{"formula": "m-ZrO2", "case": "C_O defect, on the O site with 3 Zr neighbours at a mean 2.09 Å, net spin 0 μB at charge +4 and 1 μB at charge +3", "xc": "DD-r2SCAN", "remark": "it has rearranged away from the named sites; such values missed their lab check", "relaxation energy in charge state +4, from the equilibrium geometry of charge state +3 [eV]": 1.33, "Huang-Rhys parameter for charge state +4, from the relaxed geometry of charge state +3": 28, "effective phonon energy at charge +4, +4/+3 configuration coordinate [meV]": 42, "relaxation energy in charge state +3, from the equilibrium geometry of charge state +4 [eV]": 1.28, "Huang-Rhys parameter for charge state +3, from the relaxed geometry of charge state +4": 28, "effective phonon energy at charge +3, +4/+3 configuration coordinate [meV]": 41}
{"formula": "4H-SiC", "sg": "P6_3mc, no. 186", "case": "V_Si-Ti_Si associate, on the hexagonal site of Si and the quasi-cubic site of Si, net spin 2 μB at charge 0 and 3 μB at charge -1, in a metastable form at charge 0", "xc": "HSE06", "remark": "the same atoms are lower as another defect; may be a broken-symmetry spin state; the spin is unsure; the pair isn't bound at some charges; such values missed their lab check", "relaxation energy in charge state 0, from the equilibrium geometry of charge state -1 [eV]": 0.25, "Huang-Rhys parameter for charge state 0, from the relaxed geometry of charge state -1": 3.4, "effective phonon energy at charge 0, 0/-1 configuration coordinate [meV]": 59, "relaxation energy in charge state -1, from the equilibrium geometry of charge state 0 [eV]": 0.24, "Huang-Rhys parameter for charge state -1, from the relaxed geometry of charge state 0": 3.4, "effective phonon energy at charge -1, 0/-1 configuration coordinate [meV]": 59}
{"formula": "monoclinic HfO2", "sg": "P21/c", "case": "Mg on Hf's site next to interstitial H, net spin 1 μB at charge 0 and 0 μB at charge -1", "xc": "HSE06", "remark": "one charge is never the lowest (negative U); from an extrapolated curve; such values missed their lab check", "relaxation energy in charge state 0, from the equilibrium geometry of charge state -1 [eV]": 1.31, "Huang-Rhys parameter for charge state 0, from the relaxed geometry of charge state -1": 40}
{"formula": "diamond cubic Si", "sg": "Fd-3m", "case": "Ce on Si's site", "xc": "DD-RSH-CAM", "remark": "not converged with the cell's size; a charge may not be stable; not checked against measurements", "relaxation energy for hole capture in charge state 0 [eV]": 0.17, "lower bound on the Huang–Rhys factor S for hole capture in charge state 0": 5.8, "classical barrier ΔE_b for non-radiative hole capture in the 0 charge state [eV]": 0.26, "vertical emission energy for radiative hole capture by the 0 state [eV]": 0.41}
{"formula": "w-AlN", "case": "substitutional vanadium on the aluminum site, net spin 2 μB at charge 0 and 3 μB at charge -1", "xc": "DD-r2SCAN", "remark": "such values missed their lab check", "relaxation energy in charge state 0, from the equilibrium geometry of charge state -1 [eV]": 0.87, "Huang-Rhys parameter for charge state 0, from the relaxed geometry of charge state -1": 9.9, "effective phonon energy at charge 0, 0/-1 configuration coordinate [meV]": 82, "relaxation energy in charge state -1, from the equilibrium geometry of charge state 0 [eV]": 0.83, "Huang-Rhys parameter for charge state -1, from the relaxed geometry of charge state 0": 10, "effective phonon energy at charge -1, 0/-1 configuration coordinate [meV]": 74}
{"formula": "C", "sg": "Fd-3m, no. 227", "case": "B_i defect, net spin 0 μB at charge +1 and 1 μB at charge 0, in a metastable form at charge +1", "xc": "HSE06", "remark": "such values missed their lab check", "relaxation energy in charge state +1, from the equilibrium geometry of charge state 0 [eV]": 0.18, "Huang-Rhys parameter for charge state +1, from the relaxed geometry of charge state 0": 2.2, "effective phonon energy at charge +1, +1/0 configuration coordinate [meV]": 83, "relaxation energy in charge state 0, from the equilibrium geometry of charge state +1 [eV]": 0.13, "Huang-Rhys parameter for charge state 0, from the relaxed geometry of charge state +1": 1.8, "effective phonon energy at charge 0, +1/0 configuration coordinate [meV]": 70}
{"formula": "wurtzite GaN", "case": "F_N-As_N associate, net spin 1 μB at charge +1 and 0 μB at charge 0", "xc": "DD-r2SCAN", "remark": "one charge is never the lowest (negative U); such values missed their lab check", "relaxation energy in charge state +1, from the equilibrium geometry of charge state 0 [eV]": 1.00, "Huang-Rhys parameter for charge state +1, from the relaxed geometry of charge state 0": 36, "effective phonon energy at charge +1, +1/0 configuration coordinate [meV]": 25, "relaxation energy in charge state 0, from the equilibrium geometry of charge state +1 [eV]": 1.09, "Huang-Rhys parameter for charge state 0, from the relaxed geometry of charge state +1": 31, "effective phonon energy at charge 0, +1/0 configuration coordinate [meV]": 32}
{"formula": "tetragonal SrTiO3", "sg": "I4/mcm, no. 140", "case": "Cd_Ti defect, net spin 1 μB at charge -1 and 0 μB at charge -2", "xc": "HISS", "remark": "one charge is never the lowest (negative U); depends on the cell's size; may include a distortion of the host itself; from an extrapolated curve; such values missed their lab check", "relaxation energy in charge state -1, from the equilibrium geometry of charge state -2 [eV]": 1.39, "Huang-Rhys parameter for charge state -1, from the relaxed geometry of charge state -2": 48}
{"formula": "alpha-Al2O3", "sg": "R-3c, no. 167", "case": "Nb_Al defect, net spin 2 μB at charge 0 and 3 μB at charge -1", "xc": "HISS", "remark": "such values missed their lab check", "relaxation energy in charge state 0, from the equilibrium geometry of charge state -1 [eV]": 1.16, "Huang-Rhys parameter for charge state 0, from the relaxed geometry of charge state -1": 13, "effective phonon energy at charge 0, 0/-1 configuration coordinate [meV]": 80, "relaxation energy in charge state -1, from the equilibrium geometry of charge state 0 [eV]": 1.14, "Huang-Rhys parameter for charge state -1, from the relaxed geometry of charge state 0": 13, "effective phonon energy at charge -1, 0/-1 configuration coordinate [meV]": 78}
{"formula": "β-Ga2O3", "case": "V_Ga-N_O associate, on the Ga site with 4 O neighbours at a mean 1.84 Å and the O site with 3 Ga neighbours at a mean 1.87 Å, net spin 0 μB at charge +2 and 1 μB at charge +1", "xc": "r²SCAN", "remark": "one charge is never the lowest (negative U); the same atoms are lower as another defect; it has rearranged away from the named sites; such values missed their lab check", "relaxation energy in charge state +2, from the equilibrium geometry of charge state +1 [eV]": 1.45, "Huang-Rhys parameter for charge state +2, from the relaxed geometry of charge state +1": 35, "effective phonon energy at charge +2, +2/+1 configuration coordinate [meV]": 36, "effective phonon energy at charge +1, +2/+1 configuration coordinate [meV]": 38}
{"formula": "HfZrO4", "sg": "Pc", "case": "Ta on Hf's site, net spin 1 μB at charge 0 and 2 μB at charge -1", "xc": "r²SCAN", "remark": "from an extrapolated curve; such values missed their lab check", "relaxation energy in charge state -1, from the equilibrium geometry of charge state 0 [eV]": 0.57, "Huang-Rhys parameter for charge state -1, from the relaxed geometry of charge state 0": 11}
{"formula": "cubic In2O3", "case": "V_In-N_O associate, on the In site with 6 O neighbours at a mean 2.19 Å, net spin 0 μB at charge +2 and 1 μB at charge +1", "xc": "r²SCAN", "remark": "it has rearranged away from the named sites; one charge is never the lowest (negative U); from an extrapolated curve; such values missed their lab check", "relaxation energy in charge state +1, from the equilibrium geometry of charge state +2 [eV]": 1.32, "Huang-Rhys parameter for charge state +1, from the relaxed geometry of charge state +2": 34}
{"formula": "α-quartz SiO2", "case": "Sn_Si-F_O associate, net spin 1 μB at charge 0 and 0 μB at charge -1, in a metastable form at charge -1", "xc": "HISS", "remark": "it has rearranged away from the named sites; such values missed their lab check", "relaxation energy in charge state 0, from the equilibrium geometry of charge state -1 [eV]": 1.34, "Huang-Rhys parameter for charge state 0, from the relaxed geometry of charge state -1": 63, "effective phonon energy at charge 0, 0/-1 configuration coordinate [meV]": 17, "relaxation energy in charge state -1, from the equilibrium geometry of charge state 0 [eV]": 1.49, "Huang-Rhys parameter for charge state -1, from the relaxed geometry of charge state 0": 59, "effective phonon energy at charge -1, 0/-1 configuration coordinate [meV]": 21}